First-principles data

r²SCAN+rVV10 gives RbCaCl₃ (I4/mcm) a Rb-site Vzz of -3.13 ×10²¹ V/m², an asymmetry parameter η of the Rb EFG tensor of 0.00, a magnitude of e²qQ/h at the Rb site of 10.1 MHz, a position of the highest-frequency peak in the rubidium NQR spectrum of 5.05 MHz, a Ca-site Vzz of 0.49 ×10²¹ V/m² and an asymmetry parameter η of the Ca EFG tensor of 0.00.

r²SCAN+rVV10 predicts that CsRbCu₂ZrSe₄ (P2) has a Cs-site Vzz of -4.13 ×10²¹ V/m², an asymmetry parameter η of the Cs EFG tensor of 0.01, a magnitude of e²qQ/h at the Cs site of 0.343 MHz, a position of the highest-frequency peak in the cesium NQR spectrum of 0.073 MHz, a Rb-site Vzz of -2.11 ×10²¹ V/m² and an asymmetry parameter η of the Rb EFG tensor of 0.07.

r²SCAN predicts that CaPt₂Sn₂ (P4/nmm) has a Ca-site Vzz of 0.52 ×10²¹ V/m², an asymmetry parameter η of the Ca EFG tensor of 0.00, a magnitude of e²qQ/h at the Ca site of 0.512 MHz and a position of the highest-frequency peak in the calcium NQR spectrum of 0.110 MHz.

r²SCAN predicts that Mg₆Rh₂Au (P-3m1) has a Rh-site Vzz of -1.42 ×10²¹ V/m² and an asymmetry parameter η of the Rh EFG tensor of 0.00.

r²SCAN gives Ca₂Rh₂In (Immm) an In-site Vzz of 21.7 ×10²¹ V/m², an asymmetry parameter η of the In EFG tensor of 0.40, a magnitude of e²qQ/h at the In site of 405 MHz and a position of the highest-frequency peak in the indium NQR spectrum of 66.5 MHz.

r²SCAN predicts that Rh2Cm5O12 (C2/m) has a Rh-site Vzz of 5.73 ×10²¹ V/m² and an asymmetry parameter η of the Rh EFG tensor of 0.34.

r²SCAN gives Ca2CuZn5 (Cmcm) a Cu-site Vzz of 4.63 ×10²¹ V/m², an asymmetry parameter η of the Cu EFG tensor of 0.44, a magnitude of e²qQ/h at the Cu site of 24.6 MHz and a position of the highest-frequency peak in the copper NQR spectrum of 12.7 MHz.

r²SCAN predicts that MgPd₆Te (P4/mmm) has a Mg-site Vzz of -0.42 ×10²¹ V/m², an asymmetry parameter η of the Mg EFG tensor of 0.00, a magnitude of e²qQ/h at the Mg site of 2.00 MHz, a position of the highest-frequency peak in the magnesium NQR spectrum of 0.601 MHz, a Te-site Vzz of -1.04 ×10²¹ V/m² and an asymmetry parameter η of the Te EFG tensor of 0.00.

r²SCAN+rVV10 predicts that delta-Cd(IO₃)₂ has a Cd-site Vzz of -2.74 ×10²¹ V/m² and an asymmetry parameter η of the Cd EFG tensor of 0.34.

r²SCAN+U predicts that Cu₃SnO₄ (I-42m) has a Sn-site Vzz of 7.03 ×10²¹ V/m², an asymmetry parameter η of the Sn EFG tensor of 0.00, an O-site Vzz of 5.48 ×10²¹ V/m², an asymmetry parameter η of the O EFG tensor of 0.53, a magnitude of e²qQ/h at the O site of 3.39 MHz and a position of the highest-frequency peak in the oxygen NQR spectrum of 0.969 MHz.

r²SCAN predicts that KCaAlF₆ (Imma) has a K-site Vzz of 1.24 ×10²¹ V/m², an asymmetry parameter η of the K EFG tensor of 0.29, a magnitude of e²qQ/h at the K site of 1.81 MHz, a position of the highest-frequency peak in the potassium NQR spectrum of 0.920 MHz, a Ca-site Vzz of 4.65 ×10²¹ V/m² and an asymmetry parameter η of the Ca EFG tensor of 0.82.

r²SCAN predicts that CaNiGe (I4₁md) has a Ca-site Vzz of -0.63 ×10²¹ V/m², an asymmetry parameter η of the Ca EFG tensor of 0.25, a magnitude of e²qQ/h at the Ca site of 0.623 MHz, a position of the highest-frequency peak in the calcium NQR spectrum of 0.133 MHz, a Ni-site Vzz of -3.02 ×10²¹ V/m² and an asymmetry parameter η of the Ni EFG tensor of 0.67.

r²SCAN gives Mg2Ag8In (Imm2) a Mg-site Vzz of 1.19 ×10²¹ V/m², an asymmetry parameter η of the Mg EFG tensor of 0.60, a magnitude of e²qQ/h at the Mg site of 5.71 MHz, a position of the highest-frequency peak in the magnesium NQR spectrum of 1.61 MHz, an In-site Vzz of 5.40 ×10²¹ V/m² and an asymmetry parameter η of the In EFG tensor of 0.99.

r²SCAN gives ZrCuZn₁₁ (C2/m) a Zr-site Vzz of -1.30 ×10²¹ V/m², an asymmetry parameter η of the Zr EFG tensor of 0.11, a magnitude of e²qQ/h at the Zr site of 5.53 MHz, a position of the highest-frequency peak in the zirconium NQR spectrum of 1.65 MHz, a Cu-site Vzz of -1.17 ×10²¹ V/m² and an asymmetry parameter η of the Cu EFG tensor of 0.53.

r²SCAN gives Mg3ZnGa3 (C2/m) a Zn-site Vzz of 3.65 ×10²¹ V/m², an asymmetry parameter η of the Zn EFG tensor of 0.30, a magnitude of e²qQ/h at the Zn site of 10.8 MHz and a position of the highest-frequency peak in the zinc NQR spectrum of 3.17 MHz.

r²SCAN+rVV10 gives BiMnIn₂Se₆ (C2/c) a Bi-site Vzz of 2.81 ×10²¹ V/m², an asymmetry parameter η of the Bi EFG tensor of 0.67, a magnitude of e²qQ/h at the Bi site of 28.6 MHz, a position of the highest-frequency peak in the bismuth NQR spectrum of 4.59 MHz, a Mn-site Vzz of -0.46 ×10²¹ V/m² and an asymmetry parameter η of the Mn EFG tensor of 0.05.